Calculated properties

According to HSE06, AgIn2AsSe2 (I-4m2) has a calculated band gap of 0.54 eV. According to r2SCAN, triclinic Ag16In8B8SeS31 (P1) has a calculated band gap with spin-orbit coupling of 1.42 eV. According to r2SCAN+D4, orthorhombic zinc monoarsenide has a shear modulus of 45 GPa and a Young's modulus of 114 GPa. At the r2SCAN level, triclinic K2MgWO2(PO4)2 (P1) shows a formation energy of -2.57 eV per atom.